## CsCl-type cesium bromide
r2SCAN results
compression modulus: 16 GPa
lab value: bulk modulus = 16 GPa (cubic, 293 K, polycrystalline average calculated from single-crystal elastic data)

## monoclinic ordered GaP₀.₆₂₅As₀.₃₇₅ (No. 6)
PET-OMat-S (machine-learned potential) results
compression modulus: 68 GPa